Calculated properties

| Crystal | Space group | Case | Theory | Remark | Result | measured |
|---|---|---|---|---|---|---|
| ordered Mg$_{0.5}$Zn$_{0.5}$O | P3m1, trigonal | - | G0W0 with spin-orbit coupling | - | theoretical band-gap energy 4.03 eV | Mg0.5Zn0.5O (alloy): band gap = 4.5 eV (film) |
| Te$_{2}$S | C2, monoclinic | temperature: 600, bands: hse06, carriers: holes, doping: 19 | r²SCAN's bands fitted to HSE06's (with spin-orbit coupling) | - | E$_{CBM}$ − E$_{VBM}$ of the bands used (HSE06+SOC) 1.20 eV | - |
| (101) TlInGaI$_{3}$ surface | P2$_{1}$/m, monoclinic | - | r²SCAN+rVV10 | - | surface energy σ 0.23 J/m^2 | - |
| (001) CsZnInAs$_{2}$ surface | I-4m2, tetragonal | - | r²SCAN+rVV10 | - | ionization potential (IP) 1.81 eV | - |
| ZnGa$_{4}$As$_{4}$S | Cm, monoclinic | - | r2SCAN | - | modulus of rigidity 44 GPa; Young's modulus 111 GPa | - |
| TlPb$_{6}$MnFeSi$_{6}$O$_{21}$ | R-3, rhombohedral | - | r2SCAN | - | D$_{calc}$ 6.61 g cm⁻³; decomposition energy (negative if stable) 47 meV atom⁻¹; E$_{coh}$ per atom 5.38 eV atom⁻¹ | - |
| Ba$_{5}$Si$_{8}$O$_{21}$ | C2/c, monoclinic | - | PBE0 | - | magnetization M 0.00 μB per atom | - |
| InGe3Te | P63mc | - | HSE06 with spin-orbit coupling where it matters, averaged at 300 K, over all directions | - | avg. m$_{h}$* at the HSE06 level 0.23 m0 | - |
| Ba$_{5}$Bi$_{6}$O$_{18}$ | P321, trigonal | - | r2SCAN | - | incompressibility 114 GPa | - |
| Li16Cu3Ag4AuSb8 | P-4m2 | (100) surface | r²SCAN+rVV10 | - | surface energy σ 0.67 J/m^2 | - |
| (211) FeAl$_{4}$N$_{5}$ surface | I-4, tetragonal | - | r2SCAN | may be polar | surface energy σ 2.95 J/m^2 | - |
| Ca3Mg2Cu2Sb4 | P-3m1 | - | HSE06 | - | theoretical band-gap energy 0.64 eV | - |
| aluminium nitride | F-43m, cubic | - | r2SCAN | - | D$_{calc}$ 3.26 g cm⁻³; decomposition energy (negative if stable) 24 meV atom⁻¹; E$_{coh}$ per atom 5.80 eV atom⁻¹ | AlN (P63mc): cohesive energy = 5.76 eV per atom (heats of formation); AlN (phase not stated): density = 3.26 g/cm³ (298 K, hexagonal) |
| zinc-blende indium(III) phosphide | - | - | r2SCAN | - | magnetization M 0.00 μB per atom | - |
| ordered Sn$_{0.5}$Ge$_{0.5}$ | F-43m, cubic | - | r2SCAN | - | ΔH$_{f}$ 0.03 eV atom⁻¹ | - |
| (112) ordered Sn$_{0.75}$Ge$_{0.25}$ surface | P-4m2, tetragonal | - | r2SCAN | - | surface energy σ 0.74 J/m^2 | - |
| MnTiTe$_{2}$ | P-6m2, hexagonal | - | r2SCAN | - | D$_{calc}$ 6.30 g cm⁻³; decomposition energy (negative if stable) 219 meV atom⁻¹; E$_{coh}$ per atom 3.61 eV atom⁻¹; D(E$_{F}$) 0.26 per eV per atom | - |
| NaFeS$_{2}$ | Pna2$_{1}$, orthorhombic | temperature: 300 | HSE06 | without scattering by spins | phonon thermal conductivity in the direction of highest conductivity at 300 K from HSE06 Boltzmann transport calculations 2.03 W/mK; average lattice thermal conductivity without isotope scattering at 300 K from the Boltzmann transport equation using HSE06 1.67 W/mK; lattice thermal conductivity along the a axis at 300 K from the Boltzmann transport equation with HSE06 1.37 W/mK; HSE06 phonon thermal conductivity in the b direction at 300 K from Boltzmann transport theory 2.03 W/mK; lattice part of the thermal conductivity parallel to c at 300 K (Boltzmann transport theory, HSE06 hybrid DFT) 1.59 W/mK | - |
| Sr2TeF2 | I4/mmm | - | r²SCAN, averaged at 300 K, over all directions | - | direction-averaged hole mass 0.65 m0 | - |
| ordered PtSe$_{0.25}$S$_{0.75}$ | P-4m2, tetragonal | - | r2SCAN | - | magnetization M 0.00 μB per atom | - |
| MgSi$_{2}$C$_{2}$ | P-6m2, hexagonal | - | HSE06 with spin-orbit coupling where it matters, at 300 K | - | hole density-of-states effective mass (HSE06) 2.80 m0 | - |
| YScO$_{2}$S | P3m1, trigonal | - | HSE06 | - | theoretical band-gap energy 3.68 eV | - |
| Zn$_{3}$In$_{8}$Sn$_{3}$N$_{14}$ | P2$_{1}$, monoclinic | - | r²SCAN+rVV10 | - | incompressibility 148 GPa | - |
| Mg$_{2}$CdZn$_{2}$Se$_{5}$ | Imm2, orthorhombic | - | HSE06 | - | theoretical band-gap energy 2.45 eV | - |
| (PH$_{4}$)Cl·3HF | P1, triclinic | - | r²SCAN, static, by perturbation theory | - | largest zero-frequency second-harmonic coefficient d for co-polarized fields 3.77 pm/V; static powder d$_{eff}$ 2.08 pm/V | - |
| CrTiSbO6 | P2/c | - | r²SCAN+U | - | theoretical minimum direct band gap 1.50 eV; theoretical band gap including spin-orbit coupling 1.46 eV | - |
| Ru2HfSi | Fm-3m | temperature: 900, bands: hse06, carriers: electrons, doping: 19 | perturbation theory (r²SCAN) | - | optical dielectric constant (AMSET input) 26.5 | - |
| (-112) Ca$_{2}$Sc$_{4}$O$_{7}$ surface | P-1, triclinic | - | r2SCAN | - | surface energy σ 0.83 J/m^2 | - |
| PbVO3 | Imma | - | r²SCAN+U | - | magnetization M 0.00 μB per atom | - |
| BaGaC3 | P6/mmm | (0001) surface | r2SCAN | - | surface energy σ 0.51 J/m^2 | - |
| Th$_{2}$AsI$_{2}$ | R-3m, rhombohedral | gap: HSE06, wavelength: 193, period: 100, width: 30, height: 150 | r²SCAN, with independent particles | - | film refractive index at 193 nm 2.17; Im(ñ) of the film at 193 nm 1.63 | - |
| BaLa2Hf(BO3)4 | P-1 | (010) surface | r2SCAN | - | surface energy σ 0.84 J/m^2 | - |